Simulation summary

* Ga7AlP4As4 (space group P3m1): r²SCAN+rVV10 computed maximum gap around the Fermi energy 1.253 eV, computed E<sub>gap</sub> (HOMO-LUMO) 1.253 eV